DFT results

compound	space group	case	method	remark	ionization potential (IP) [eV]
K2TiCl6	P-31m	(0001) surface	r2SCAN+rVV10	-	8.0
(10-11)-oriented BaAgBi surface	P6<sub>3</sub>/mmc, hexagonal	-	r2SCAN+rVV10	-	2.7
LaAlF6	C2/m	(20-1) surface	r2SCAN+rVV10	-	9.5
(001)-oriented CsBaAs surface	P4/nmm, tetragonal	-	r2SCAN+rVV10	-	2.0
(10-12)-oriented Mg<sub>2</sub>BeF<sub>6</sub> surface	P-31m, trigonal	-	DFT-r2SCAN	-	9.5
(001)-oriented thorium nitride chloride surface	P4/nmm, tetragonal	-	r2SCAN+D4	-	6.0
(001)-oriented Y<sub>2</sub>CuO<sub>2</sub>I<sub>3</sub> surface	P4/nmm, tetragonal	-	r2SCAN+rVV10	-	4.9
(11-20)-oriented BaAlSnH surface	P3m1, trigonal	-	r2SCAN+rVV10	-	3.9
(011)-oriented Li<sub>2</sub>PdO<sub>2</sub> surface	Immm, orthorhombic	-	DFT-r2SCAN	-	3.9
(110)-oriented chalcopyrite CuBS<sub>2</sub> surface	-	-	r2SCAN+rVV10	-	5.6
(101)-oriented CsLaBe<sub>4</sub>N<sub>4</sub> surface	P4/mcc, tetragonal	-	r2SCAN+rVV10	-	3.3
(001)-oriented Au<sub>2</sub>ZrCl<sub>6</sub> surface	I4/m, tetragonal	-	r2SCAN+rVV10	-	7.3
BaBeSe2	C2/c	(010) surface	r2SCAN+rVV10	-	4.2
(101)-oriented Cu<sub>2</sub>CdI<sub>4</sub> surface	I-42m, tetragonal	-	optB86b-vdW	-	5.4
In3SnI5	P-3m1	(0001) surface	r2SCAN+rVV10	-	5.9
(010)-oriented Lu<sub>4</sub>In<sub>2</sub>Se<sub>7</sub> surface	Amm2, orthorhombic	-	r2SCAN+rVV10	-	4.6
CsInZr2O6	P-1	(001) surface	r2SCAN+rVV10	-	4.3
rhombohedral Al4C3	R-3m	(0001) surface	r2SCAN+rVV10	-	4.2
(10-14)-oriented silver tantalate surface	R-3c, rhombohedral	-	r2SCAN+rVV10	-	5.8
Be<sub>2</sub>(BO<sub>3</sub>)(OH)	P2<sub>1</sub>, monoclinic	(001) slab	r2SCAN+rVV10	-	7.1
(001)-oriented RbMgP surface	P4/nmm, tetragonal	-	r2SCAN+rVV10	-	1.7
(110)-oriented zinc-blende beryllium sulfide surface	-	-	DFT-r2SCAN	-	6.7
(101)-oriented molybdenum dinitride surface	I-42d, tetragonal	-	r2SCAN+rVV10	-	7.8
(010)-oriented NaNdTi<sub>2</sub>O<sub>6</sub> surface	Pmn2<sub>1</sub>, orthorhombic	-	DFT-r2SCAN	4f levels left out	6.9
(11-1)-oriented indium antimonate surface	P2/c, monoclinic	-	r2SCAN+rVV10	-	7.5